First-principles data

magnesium monoxide (MgO), substitutional niobium on the magnesium site, +3 charge state, 1 × 10²⁰ defects per cm³, at 300 K within the relaxation time approximation, excluding scattering by free carriers / HSE06 (partly with r²SCAN force constants) + T-matrix and Boltzmann transport (remark: the same calculation in r2SCAN missed its lab check on dopants that give free carriers; the defect's scattering is probably a little low) / frequency below which phonons contribute 50% of κL 5.5 THz / MFP below which phonons contribute 50% of the lattice thermal conductivity 30 nm
3C-carborundum, nitrogen in an interstitial position, charge 0, 1 unpaired e⁻, defect conc. 1E20/cm³, temp. 300 K, BTE-RTA / PBEsol (partly with r²SCAN force constants) + T-matrix and Boltzmann transport (remark: the same calculation in r2SCAN missed its lab check; leaves out scattering by the defect's spin or reorientation; may not be converged in the phonon mesh; from a small supercell, whose images affect the defect strongly; rough, as its distortion may be an artifact of one k-point) / frequency below which phonons contribute 50% of κL 2.6 THz / MFP below which phonons contribute 50% of the lattice thermal conductivity 910 nm
carbon (C) in Fd-3m, substitutional zinc impurity, -2 charge state, 1 × 10²⁰ defects per cm³, at 300 K within the relaxation time approximation, excluding scattering by free carriers / HSE06 (partly with r²SCAN force constants) + T-matrix and Boltzmann transport (remark: the same calculation in r2SCAN missed its lab check on dopants that give free carriers; from a small supercell, whose images affect the defect strongly) / frequency below which phonons contribute 50% of κL 5.5 THz / MFP below which phonons contribute 50% of the lattice thermal conductivity 880 nm
elemental silicon (Si), substitutional tellurium impurity, defect charge +1, spin moment 1 μB, 1×10²⁰ defects per cm³, 300 K, BTE-RTA, phonon-electron scattering not included / PBEsol (partly with r²SCAN force constants) + T-matrix and Boltzmann transport (remark: the same calculation in r2SCAN missed its lab check on dopants that give free carriers; leaves out scattering by the defect's spin or reorientation; from a small supercell, whose images affect the defect strongly; sensitive to a small gap between the defect's levels) / frequency below which phonons contribute 50% of κL 1.4 THz / MFP below which phonons contribute 50% of the lattice thermal conductivity 790 nm
zinc-blende GeSi, substitutional tantalum on the silicon site, ordered model, charge +1, Ta relaxed off the site, like an interstitial beside a vacancy, no free-carrier scattering, 1e20 defects/cm³, 300 K, relaxation-time approximation / r²SCAN + T-matrix and Boltzmann transport (remark: this method missed its lab check on dopants that give free carriers; the real, disordered material conducts heat much less well) / frequency below which phonons contribute 50% of κL 1.1 THz / MFP below which phonons contribute 50% of the lattice thermal conductivity 1000 nm
corundum (aluminum(III) oxide), substitutional potassium on the aluminum site, BTE-RTA, T = 300 K, off-centre K with q = -2, n_def = 1 × 10^20 cm^-3, phonon–electron scattering omitted / r²SCAN + T-matrix and Boltzmann transport (remark: this method missed its lab check on dopants that give free carriers; the defect's scattering is probably a little low) / frequency below which phonons contribute 50% of κL 3.9 THz / MFP below which phonons contribute 50% of the lattice thermal conductivity 57 nm
IGZO (ZnInGaO4) in R3m, substitutional tungsten on the zinc site, ordered cell, defect charge +4, defect density 1e20 cm⁻³, relaxation time approximation at 300 K, scattering by free carriers not included / HSE06 (partly with r²SCAN force constants) + T-matrix and Boltzmann transport (remark: the same calculation in r2SCAN missed its lab check on dopants that give free carriers; the defect's scattering is probably a little low; the real, disordered material conducts heat much less well) / frequency below which phonons contribute 50% of κL 1.2 THz / MFP below which phonons contribute 50% of the lattice thermal conductivity 380 nm
wurtzite GaN in P63mc, Sc on Ga's site, neutral, 1e20 defects/cm³, 300 K, relaxation-time approximation / r²SCAN + T-matrix and Boltzmann transport (remark: this method missed its lab check) / frequency below which phonons contribute 50% of κL 2.9 THz / MFP below which phonons contribute 50% of the lattice thermal conductivity 360 nm